Computed values

compound & space group & case & functional & remark & result \\
\hline
scission of C$_{2}$H$_{5}$* into CH$_{3}$CH* and H* on the (011) face of PtSi terminated by Si (axes b < a < c) & - & - & rev-vdW-DF2 & this method missed its lab check & energy barrier for the surface reaction from the adsorbed initial state 1.79 eV \\
tetragonal PbTiO$_{3}$ & P4mm, tetragonal & As incorporated on the Ti sublattice ($\mathrm{As_{Ti}}$), chemical potentials referenced to the elemental phases & r2SCAN with HSE06 band edges & not checked against measurements & defect formation energy E^f for a mid-gap Fermi level 6.77 eV; most stable charge state with the Fermi level at midgap 1 e \\
Si(111), with one H on each top Si atom & - & etch step (*Si)3Si• + BCl3(g) → (*Si)3SiCl + BCl2(g) (the dangling bond taking Cl from BCl3), 1.15 nm² cell & RPBE//r2SCAN+rVV10 & r2SCAN+rVV10 missed its lab check on barriers; semilocal DFT tends to lower or remove radicals' barriers & transition-state energy relative to the separated reactants 1.20 eV; E(TS) − E(adsorbed products) 0.15 eV \\
reaction AlH2(hfac)* → AlH2* + hfac* on Al-terminated θ-CuAl2(001) & - & hfac: hexafluoroacetylacetonate & r2SCAN+rVV10//rev-vdW-DF2 & the same calculation in rev-vdW-DF2 missed its lab check; DFT didn't follow the whole path & energy barrier for the surface reaction from the adsorbed initial state 0.89 eV; energy of the activated complex relative to the reactant in the gas phase -2.14 eV \\
monoclinic HfZrO$_{4}$ & Pc, monoclinic & Al incorporated on the Hf sublattice ($\mathrm{Al_{Hf}}$), polar orthorhombic phase, Hf and Zr in alternate (001) planes, charge +1, spin 1, about C1 symmetry, nucleus: O with 1 Al at 1.88 Å and 2 Zr at 2.06 to 2.22 Å, 2.61 Å from the atom with the most spin & DD-PBE0 on HSE06 geometries & a lower, rearranged state exists; the sign means little, as η is near 1 & ¹⁷O quadrupole coupling constant -2.23 MHz \\
GaN(0001) surface with 75% of the surface Ga sites terminated by NH$_{2}$ and 25% by NH$_{3}$ & - & band of the antisymmetric N-H stretch of weakly hydrogen-bonded NH2 bonded to Ga (the lower in wavenumber of 2 such; 3 modes per cell), in-plane cell area of 1.0 nm² & rev-vdW-DF2 & not checked against measurements; the slab has an unscreened polarization field & IR intensity per cell with the field normal to the surface 0.0 km/mol \\
H-passivated 4H-SiC(11$\bar{2}$0) & - & reaction CH3(g) + H* → CH4(g) (abstraction by a radical) at a surface Si atom, A = 1.07 nm² per surface cell & transition-state theory on ωB97M-V//r2SCAN+rVV10 & r2SCAN+rVV10 missed its lab check on barriers & log10 of the gas-surface reaction rate in s⁻¹ per free site at a reactant gas pressure of 1 Torr and 1100 °C 3.3; log10 of the gas-surface reaction rate in s⁻¹ per free site at a reactant gas pressure of 1 Torr and 1350 °C 3.6; log10 of the gas-surface reaction rate in s⁻¹ per free site at a reactant gas pressure of 1 Torr and 1600 °C 3.8 \\
isolated Ga⁰–Re⁰ atom pair & - & zero of energy at infinitely separated atoms, lowest electronic state obtained & scalar-relativistic r2SCAN & not checked against measurements; lacks spin-orbit coupling, which matters here & interaction energy at a separation of 1 Å 171.2 eV; interaction energy at a separation of 1.1 Å 107.9 eV; interaction energy at a separation of 1.2 Å 68.77 eV; interaction energy at a separation of 1.3 Å 44.04 eV; interaction energy at a separation of 1.4 Å 28.24 eV; interaction energy at a separation of 1.5 Å 17.36 eV \\
Sc-alloyed GaN in the layered hexagonal phase (layers held flat, 50% Sc on cation sites, ordered in full columns along c) & - & fully relaxed Ga$_{24}$Sc$_{24}$N$_{48}$ supercell & DFT (r2SCAN) & - & a 3.525 angstrom; lattice parameter c 4.521 angstrom \\
alpha-Al$_{2}$O$_{3}$ & R$\bar{3}$c, rhombohedral & H in an interstitial position ($\mathrm{H_{i}}$), net spin moment: 0 μB for charge +1, 1 μB for charge 0 & hybrid DFT (HSE06) & one charge is never the lowest (negative U); one vibration describes it poorly; from an extrapolated curve; such values missed their lab check & Huang–Rhys factor in charge state 0, starting from the geometry of charge state +1 58 \\
bixbyite In2O3 & Ia-3 & Cr on In's site, in its lowest form at each charge & DFT (r2SCAN) & the supercell may bias an open shell's anisotropy; not checked against measurements & lowest of the three principal elastic dipole components, charge +2, Fermi level pinned to the VBM (positive = lattice dilation) -8.2 eV; elastic dipole tensor, middle principal component, q = +2, E$_{F}$ at VBM, positive if the defect expands the lattice -7.8 eV; largest elastic dipole eigenvalue at charge +2, Fermi energy at the valence-band maximum (positive if the lattice expands) -5.7 eV \\
cubic BN & F$\bar{4}$3m, cubic & H in an interstitial position ($\mathrm{H_{i}}$), +1 charge state, excluding phonon scattering by free carriers & PBEsol (partly with r2SCAN force constants) + T-matrix and Boltzmann transport & the same calculation in r2SCAN missed its lab check on dopants that give free carriers; the defect's scattering is probably a little low; from a small supercell, whose images affect the defect strongly; rough, as an atom is too loosely held to be harmonic & κ$_{L}$ at room temperature with 1 × 10¹⁷ defects/cm³ 867 W/m·K; phonon heat conductivity for 1 × 10¹⁸ defects per cubic centimetre at room temperature 854 W/m·K; lattice thermal conductivity (LTC) with 1 × 10^19 defects/cm^3 at room temperature 762 W/m·K; phonon thermal conductivity at room temperature and a defect density of 1 × 10²⁰ cm⁻³ 469 W/m·K; k$_{L}$ (300 K, defect conc. 1e21 cm⁻³) 170 W/m·K \\
amorphous InGaZnO$_{4}$ quenched at 3 K/ps & - & Zn atom (bonded to 4 O and 1 H; to 4 O without the defect; 2.12 Å from the defect) at interstitial H (charge -1; as H on metal; nearest metals In at 1.8 Å, Zn at 1.9 Å, Zn at 2.1 Å, Zn at 2.3 Å and In at 3.2 Å) & LAK on r2SCAN geometries & such values missed their lab check; a learned potential made the glass; usually not the lowest form at this charge; includes a lasting rearrangement of the glass & ⁶⁷Zn NMR quadrupolar coupling parameter C_Q 21.4 MHz \\
tetragonal KNbO$_{3}$(001) thin film (space group P4mm) with aluminum (001) top and bottom electrodes shorted together & - & 16 cation planes thick, ending in NbO2 below and KO above, fcc Al strained to fit the film, abrupt single-domain model, polarized toward the top interface & HSE06 band edges on the r2SCAN+rVV10 line-up & this method missed its lab check; an electrode reconstructed; sensitive to the k-mesh; carriers spilled into the film in r2SCAN+rVV10, so barriers and fields reflect a pinned band edge, not the interface & E$_{C}$ − E$_{F}$ at the interface that the polarisation points away from -0.19 eV; Φ$_{n}$ (P pointing toward the interface) -0.11 eV; E$_{F}$ − E$_{V}$ at the interface that the polarisation points away from 3.10 eV; hole SBH at the interface on the head side of the polarization vector 3.02 eV \\
breakdown of SiH$_{3}$OH already adsorbed on ruthenium (0001) into SiH$_{3}$* and OH* & - & - & harmonic transition-state theory on RPBE//rev-vdW-DF2 & it probably has a faster way to split; only an estimate, as no saddle converged; a reactant or product has no intact minimum & log10 of the backward rate constant in site⁻¹ s⁻¹ at 300 °C and unit coverages 7.1 \\
CH$_{3}$NC(CH$_{3}$)NCH$_{2}$ adsorbed on Al$_{3}$Sc(111) exposing both Al and Sc atoms & - & - & rev-vdW-DF2 & - & ΔE$_{ZPE}$ upon adsorption 0.04 eV; sum of net atomic Bader charges over the adsorbate -1.63 e; change in work function due to adsorption of one adsorbate per 1.16 nm² -1.10 eV; top harmonic vibrational frequency of the adsorbed species 3062 cm-1 \\
gas-phase reaction ZrCl(OH)3 → Zr(OH)3 + Cl & - & - & a collision-limit estimate on r2SCAN-D4//PBE0-D3(BJ) & not checked against measurements & log10(k∞,max/s⁻¹) at 200 °C -38.8; log10(k∞,max/s⁻¹) at 300 °C -29.3; log10(k∞,max/s⁻¹) at 400 °C -22.6 \\
wurtzite AlN doped with 16.7% La on the cation sites & - & (0001)-oriented film at -1% biaxial strain, single Al$_{40}$La$_{8}$N$_{48}$ special quasirandom structure & DFT (LDA) & the same calculation in HSE06 missed its lab check & computed bandgap (counting any defect levels) 2.36 eV \\
hexagonal Co & P6$_{3}$/mmc, hexagonal & cleavage through a sheet of Ag on Co sites in the (0001) plane, Γ_Ag = 4.78 nm⁻² (1 per 4 primitive 2D cells), cell charge q = 0, cleaved between atomic planes spaced by 1.98 Å & r2SCAN+rVV10 on rescaled PBEsol geometries & not checked against measurements & change in rigid work of separation per Ag atom relative to the pure crystal -0.80 eV; maximum traction under rigid separation (estimated at the PBEsol peak-traction opening) 32.0 GPa; relative change in cohesive strength vs. the pure crystal (estimated at the separation where the PBEsol traction peaks) -13.0 % \\
monoclinic RbTe$_{6}$ & C2/c, monoclinic & r2SCAN-relaxed structure, b < a < c & LAK & without dispersion, so weakly bound layers or chains may lie too far apart & ρ$_{0λ}$ from the directionally averaged conductivity in the constant-mean-free-path approximation 40.7 ×10⁻¹⁶ Ω m² \\
wet-etch step in which aqueous HF$_{2}$⁻ cleaves the SiC or SiCO model cluster SiF$_{3}$-CH$_{2}$SiH$_{3}$ at the Si-C bond & - & 3 additional explicit water molecules, 1 M etchant, associative mechanism & DLPNO-CCSD(T)/CBS//B3LYP-D4 plus ωB97M-V/SMD solvation & this method missed its lab check & ΔG(separated reactants → product complex) at 25 °C -90.8 kJ/mol \\
baddeleyite-type HfO$_{2}$ & - & Mg incorporated on the Hf sublattice paired with Cu in an interstitial position ($\mathrm{Mg_{Hf}}$–$\mathrm{Cu_{i}}$), most stable geometry for each charge state & hybrid DFT (HSE06) & not checked against measurements & relaxation volume at charge -1, Fermi level at the top of the valence band 5.2 Å^3; V$_{rel}$ (q = -1, E$_{F}$ = CBM) 5.1 Å^3; biaxial strain coefficient of the formation energy ((001) plane, tensile strain positive) in charge state -1, Fermi energy at the valence-band maximum -77 meV/%; dE_f/dε (uniaxial stress ∥ [100], tensile ε > 0, q = -1, E$_{F}$ = E$_{VBM}$) -71 meV/% \\
TiF$_{2}$* + H* → TiF* + HF* on Al-terminated Al$_{3}$Ti(110) & - & - & RPBE//rev-vdW-DF2 & the saddle is only one stage's, and another may be higher; DFT didn't follow the whole path & E$_{a}$ relative to separately adsorbed reactants 1.93 eV \\
a 5-atom Ni cluster on Al(111) & - & - & r2SCAN+rVV10 & this method missed its lab check; reactions weren't searched for, so a lower one may exist & ΔE (surface-bond-breaking vs lowest-energy intact configuration) -3.54 eV \\